Calculated properties

According to r²SCAN, Sc4IrZn3 in P4/mmm has an unscreened free-carrier plasma energy ħω_p of 3.61 eV, a lowest plasmon energy of 13.51 eV, an opaque-surface solar absorptance α_sol of 47 %, a visible light transmittance of a 10 nm film of 31 %, an energy width ΔE of the hyperbolic window of 0.00 eV and an interband ε_2 averaged over 800–2500 nm of 23.